Compound & Space group & Case & Theory & Bulk modulus B0 [GPa] \\
\hline
Na2LiFeH6 & Fm-3m & - & DFT-PBEsol & 42 \\
tetragonal TiIrRhAl & I4̄m2, No. 119 & - & PET-MAD-S 1.6 (machine-learned potential) & 200 \\
monoclinic Pt₂PdNi₃ & P2/m, No. 10 & - & EAM (force field) & 204 \\
hexagonal LuTaN₂ & P6₃/mmc, No. 194 & - & PET-OMAD-S (machine-learned potential) & 241 \\
tetragonal CuSbN₂ & I4̄2d, No. 122 & - & DFT-PBEsol & 143 \\
tetragonal CdAl₂Te₄ & P4̄2m, No. 111 & on the lattice of ZnAl2Te4 & DFT (LDA) & 49 \\
rhombohedral Ag₂AlGaO₄ & R3̄m, No. 166 & - & DFT-HSE06 & 163 \\
tetragonal ZrHfSi & I4/mmm, No. 139 & on the lattice of ZrTiSi & DFT-PBEsol & 195 \\
SrAuBi & P63/mmc & - & PET-OMat-S (machine-learned potential) & 43 \\
triclinic Cu₂Mo₂O₇ & P1̄, No. 2 & - & SevenNet-0 (machine-learned potential) & 58 \\
monoclinic Li₃UO₄ & P2/c, No. 13 & - & SevenNet-l3i5 (machine-learned potential) & 70 \\
monoclinic LaY₂Co₄Sn₂ & C2/m, No. 12 & - & SevenNet-l3i5 (machine-learned potential) & 84 \\